Ba4GaAs4 (space group P42/nmc)
functional: r2SCAN+rVV10
remark: metallic, and in good metals electrons carry most of the heat
bulk modulus divided by modulus of rigidity: 2.26
P-wave velocity VP: 3.54 km/s
sound velocity vT (shear mode): 1.87 km/s
mean sound velocity vm: 2.09 km/s
T_Debye: 193 K
amorphous limit of the lattice thermal conductivity: 0.39 W/(m·K)

Sr2RhHfO6 (space group Fm-3m, cubic)
functional: r²SCAN
remark: metallic, and in good metals electrons carry most of the heat
bulk modulus divided by modulus of rigidity: 1.91
P-wave velocity VP: 6.59 km/s
sound velocity vT (shear mode): 3.66 km/s
mean sound velocity vm: 4.07 km/s
T_Debye: 517 K
amorphous limit of the lattice thermal conductivity: 1.4 W/(m·K)

ordered WTe0.5S1.5 (space group P-6m2, hexagonal)
functional: r2SCAN+rVV10
bulk modulus divided by modulus of rigidity: 1.43
P-wave velocity VP: 3.63 km/s
sound velocity vT (shear mode): 2.18 km/s
mean sound velocity vm: 2.42 km/s
T_Debye: 266 K
amorphous limit of the lattice thermal conductivity: 0.61 W/(m·K)

C8H24FeN2Se10Sn4 (space group I-4, tetragonal)
functional: r2SCAN+rVV10
bulk modulus divided by modulus of rigidity: 1.95
P-wave velocity VP: 2.73 km/s
sound velocity vT (shear mode): 1.51 km/s
mean sound velocity vm: 1.68 km/s
T_Debye: 202 K
amorphous limit of the lattice thermal conductivity: 0.52 W/(m·K)

CdHPO3 (space group R-3)
functional: r²SCAN
bulk modulus divided by modulus of rigidity: 2.80
P-wave velocity VP: 4.81 km/s
sound velocity vT (shear mode): 2.37 km/s
mean sound velocity vm: 2.66 km/s
T_Debye: 342 K
amorphous limit of the lattice thermal conductivity: 0.99 W/(m·K)

Sr4(CN2)N2 (space group Pnma, orthorhombic)
functional: r²SCAN
bulk modulus divided by modulus of rigidity: 2.45
P-wave velocity VP: 4.37 km/s
sound velocity vT (shear mode): 2.25 km/s
mean sound velocity vm: 2.52 km/s
T_Debye: 282 K
amorphous limit of the lattice thermal conductivity: 0.70 W/(m·K)

LiNO2·H2O (space group P21/c, monoclinic)
functional: r2SCAN+rVV10
bulk modulus divided by modulus of rigidity: 2.43
P-wave velocity VP: 4.61 km/s
sound velocity vT (shear mode): 2.37 km/s
mean sound velocity vm: 2.66 km/s
T_Debye: 370 K
amorphous limit of the lattice thermal conductivity: 1.1 W/(m·K)

Tl2Mn(H2P2O7)2·2H2O (space group P-1, triclinic)
functional: r2SCAN+U
bulk modulus divided by modulus of rigidity: 2.14
P-wave velocity VP: 3.17 km/s
sound velocity vT (shear mode): 1.70 km/s
mean sound velocity vm: 1.90 km/s
T_Debye: 245 K
amorphous limit of the lattice thermal conductivity: 0.69 W/(m·K)

Ir8Zn (space group I4/mmm, tetragonal)
functional: r²SCAN
remark: metallic, and in good metals electrons carry most of the heat
bulk modulus divided by modulus of rigidity: 1.91
P-wave velocity VP: 5.18 km/s
sound velocity vT (shear mode): 2.88 km/s
mean sound velocity vm: 3.21 km/s
T_Debye: 394 K
amorphous limit of the lattice thermal conductivity: 1.0 W/(m·K)

CaInAlS4 (space group Cmcm, orthorhombic)
functional: r²SCAN
bulk modulus divided by modulus of rigidity: 3.02
P-wave velocity VP: 5.17 km/s
sound velocity vT (shear mode): 2.48 km/s
mean sound velocity vm: 2.79 km/s
T_Debye: 287 K
amorphous limit of the lattice thermal conductivity: 0.67 W/(m·K)

Cs2SrThSe4 (space group P2/m, monoclinic)
functional: r2SCAN+rVV10
bulk modulus divided by modulus of rigidity: 1.77
P-wave velocity VP: 3.37 km/s
sound velocity vT (shear mode): 1.91 km/s
mean sound velocity vm: 2.13 km/s
T_Debye: 193 K
amorphous limit of the lattice thermal conductivity: 0.37 W/(m·K)

MoCoAs2 (space group P63/mmc, hexagonal)
functional: r²SCAN
remark: metallic, and in good metals electrons carry most of the heat
bulk modulus divided by modulus of rigidity: 1.64
P-wave velocity VP: 6.04 km/s
sound velocity vT (shear mode): 3.51 km/s
mean sound velocity vm: 3.89 km/s
T_Debye: 471 K
amorphous limit of the lattice thermal conductivity: 1.2 W/(m·K)